{"formula": "hafnium zirconium oxide HfZrO4", "sg": "Pc, monoclinic", "case": "defect pair of a nitrogen-on-oxygen substitution and a magnesium-on-hafnium substitution, polar orthorhombic phase, Hf and Zr in alternate (001) planes, charge +3, at a 3-fold site of O, C1 symmetry", "xc": "r2SCAN", "average distance between the defect N atom and 2 neighboring O atoms [Å]": 1.264, "total magnetic moment (spin contribution) [μB]": 0}